DFT results

KBeP3O9 (P212121) / r2SCAN+rVV10 / shear modulus: 30 GPa / Young's modulus: 71 GPa